Simulation summary

## CaY2CrO6 in R-3, at 4 GPa
PBEsol results
density of states within about 0.2 eV of the Fermi energy: 0.545 states/eV per atom
spin polarisation of the electronic states near the Fermi level: 100 %
largest local magnetic moment (spin contribution): 1.841 Bohr magnetons

## 4H-Cu in P63/mmc
LDA (VWN) results
density of states within about 0.2 eV of the Fermi energy: 0.315 states/eV per atom

## TiTaAlC in P-3m1
r2SCAN results
density of states within about 0.2 eV of the Fermi energy: 0.265 states/eV per atom

## C1b MnPtSb
PBEsol results
density of states within about 0.2 eV of the Fermi energy: 0.315 states/eV per atom
mean Fermi speed: 6.863 10⁵ m/s
spin polarisation of the electronic states near the Fermi level: 65.15 %
largest local magnetic moment (spin contribution): 3.842 Bohr magnetons
experiment: ordered moment = 4.02 μB (half-Heusler, for Mn, spin moment only, XMCD sum rules)